According to r2SCAN, Ag2PtI3Br in Amm2, #38 has a mean electron mass of 0.37 electron masses.

At the LDA level, Zn5SeTe4 in Cm, #8 (+1% uniaxial strain along [001]) shows a mean electron mass of 0.08 electron masses.